DFT results

- tetragonal CaRuFeSi2 in I-4m2, tetragonal, Mo atom occupying a Fe lattice site, 1 in every 5 substituted: LDA DOS within ~0.4 eV of EF 0.774 states/eV per atom
- HfCrCo in Amm2, neutral Hf vacancy (next to 5 Co, 7 Cr and 4 Hf), 36-atom cell: r²SCAN DOS within ~0.4 eV of EF 1.040 states/eV per atom
- hexagonal TiCr in P6_3/mmc, hexagonal, Fe atom occupying a Cr lattice site, 1 in every 18 substituted: r²SCAN DOS within ~0.4 eV of EF 1.159 states/eV per atom
- monoclinic YIrO4 in P2_1/c, monoclinic: PBEsol DOS within ~0.4 eV of EF 0.588 states/eV per atom
- Ca2Rh4NiB4 in Fmmm, Co substituting for Rh (site 1 of 2), 1 in 12: r²SCAN (remark: doubtful: the average over energy may be far from the value at the Fermi level itself, and can even change the other way) DOS within ~0.4 eV of EF 0.189 states/eV per atom
- Hf3ZrN in Pm-3m: r²SCAN DOS within ~0.4 eV of EF 0.810 states/eV per atom, Voigt–Reuss–Hill shear modulus 80.92 GPa, polycrystalline Young's modulus (Hill) 205.4 GPa, C11 226.5 GPa, C12 108.9 GPa, C44 100.2 GPa
- hexagonal Hf2PdAl3 in P6_3/mmc, hexagonal, neutral Al-on-Hf antisite defect, 36 atoms/cell: HSEsol DOS within ~0.4 eV of EF 0.526 states/eV per atom
- tetragonal SrPd2GaSi in P4/nmm, tetragonal: PBEsol DOS within ~0.4 eV of EF 0.552 states/eV per atom
- A15 Mo3Si: HSE06 DOS within ~0.4 eV of EF 0.397 states/eV per atom
- monoclinic In2GaP3 in C2/m, monoclinic: PBEsol DOS within ~0.4 eV of EF 0.474 states/eV per atom
- orthorhombic W2MoReS8 in Imm2, orthorhombic, neutral Mo-on-W antisite defect, 24 atoms/cell: HSE06 DOS within ~0.4 eV of EF 0.184 states/eV per atom
- hexagonal Y6RhIn2 in P-62m, hexagonal: HSE06 DOS within ~0.4 eV of EF 1.016 states/eV per atom
- rhombohedral Y4RuIr2 in R-3m, rhombohedral, neutral native Ir interstitial, 28 atoms/cell: OFR2 DOS within ~0.4 eV of EF 0.490 states/eV per atom
- hexagonal Mn3Ge in P63/mmc, Rh substituting for Ge, 1 in 6: PBEsol DOS within ~0.4 eV of EF 1.231 states/eV per atom, degree of spin polarisation around EF 34.00 %, total spin magnetic moment of the cell 18.86 μB, largest single-site spin moment (m_max) 1.535 μB
- V3Ir4Al8 in Pm-3m: MS-PBEl DOS within ~0.4 eV of EF 0.546 states/eV per atom, degree of spin polarisation around EF 43.39 %, largest single-site spin moment (m_max) 2.131 μB
- Cr3Si-type Nb3Pt, Zn atom occupying a Pt lattice site, 1 in every 8 substituted: r²SCAN DOS within ~0.4 eV of EF 0.960 states/eV per atom
- tetragonal Pd2CuSn in P4/mmm, tetragonal, neutral Cu-on-Sn antisite defect, 32 atoms/cell: PBEsol (remark: doubtful: the average over energy may be far from the value at the Fermi level itself, and can even change the other way) DOS within ~0.4 eV of EF 0.336 states/eV per atom
- trigonal Au3In4Sn2 in P-3m1, trigonal, Al atom occupying a Sn lattice site, 1 in every 8 substituted: optPBE-vdW DOS within ~0.4 eV of EF 0.345 states/eV per atom
- orthorhombic Nb14WRh in Cmmm, orthorhombic, neutral W-on-Nb antisite defect (site 4 of 6), 32 atoms/cell: WC DOS within ~0.4 eV of EF 1.055 states/eV per atom
- trigonal TiIrSi in P31m, trigonal, neutral Ti-on-Ir antisite defect, 27 atoms/cell: BEEF-vdW (remark: doubtful: the average over energy may be far from the value at the Fermi level itself, and can even change the other way) DOS within ~0.4 eV of EF 0.639 states/eV per atom
- rutile IrO2, Na atom occupying an Ir lattice site, 1 in every 8 substituted: LAK DOS within ~0.4 eV of EF 0.506 states/eV per atom
- orthorhombic HfRhSi in Pnma, orthorhombic: MS0 DOS within ~0.4 eV of EF 0.581 states/eV per atom
- Zr4IrGa in P4/mcc, neutral Zr-on-Ir antisite, 24-atom cell: r²SCAN DOS within ~0.4 eV of EF 1.071 states/eV per atom
- tetragonal Rh3Al in P4/mbm, tetragonal: HSE06 DOS within ~0.4 eV of EF 0.533 states/eV per atom